First-principles data

We ran r2SCAN+rVV10 on Ca(H2PO2)2 [C2/c] and found that its atomic volume is 12.2 Å³ per atom. We ran r2SCAN on ScPd₄Zn₅ [P4/mmm] (remark: elastically unstable) and found that its density ρ is 8.97 g/cm^3. When C24H26Cd2N4O10 [P-1] is calculated with r2SCAN + spin-orbit coupling, the hole-band spin splitting is 0.00 meV, the k-linear spin-splitting coefficient of the valence band is 0.00 eV Å, the conduction band spin-splitting energy is 0.00 meV and the spin-splitting strength α in the conduction band is 0.00 eV Å. When V₃Rh [Immm] is calculated with r2SCAN, the V 3d orbital occupancy per atom is 3.9, the centroid of the occupied V 3d PDOS (EF = 0) is -1.84 eV, the Rh 4d orbital occupancy per atom is 8.2 and the centroid of the occupied Rh 4d PDOS (EF = 0) is -3.96 eV. We ran r2SCAN on RbPmMo2O8 [P-3m1] and found that its atomic volume is 20.6 Å³ per atom. When Cr5Rh [Cmmm] is calculated with r2SCAN, the Cr 3d partial density of states at the Fermi level per eV per Cr atom is 0.45 and the Rh 4d partial density of states at the Fermi level per eV per Rh atom is 0.75. When Y₂RuAg [P4/mmm] is calculated with r2SCAN, the imaginary part of the interband dielectric function at 3 eV is 11 and the imaginary part of the interband dielectric function at 5 eV is 6.6. We ran r2SCAN on Ta₃W₂Ru [P4/mmm] and found that its volume-normalised absorption cross-section of a small spherical particle in water over 400–700 nm is 11 μm²/μm³ and its volume-normalised absorption cross-section of a small spherical particle in water over 700–1350 nm is 4.1 μm²/μm³. When La3ZnSi2 [Pnma] is calculated with r2SCAN, the second-order elastic constant C44 is 39.3 GPa, the second-order elastic constant C55 is 23.2 GPa and the second-order elastic constant C66 is 40.7 GPa. We ran r2SCAN on Sc2Ru3Si [P63/mmc] and found that its Re(ε) at 633 nm is 0.14 and its imaginary dielectric function ε2(633 nm) is 26. When Ti₄IrAl [C2/m] is calculated with r2SCAN, the R at λ = 450 nm is 51 %, the R at λ = 550 nm is 59 %, the R at λ = 633 nm is 59 % and the R at λ = 650 nm is 58 %. When MnAl2TeO8 [Cmmm] is calculated with r2SCAN+U, the n-type DOS effective mass is 6.9 m0, the effective density of states in the conduction band at 300 K is 4.5e+20 cm^-3, the energy separation to the next conduction band of the same spin is 0.31 eV, the hole effective mass is 1.7 m0, the hole DOS mass mdh is 1.7 m0 and the valence-band effective DOS at 300 K is 5.4e+19 cm^-3.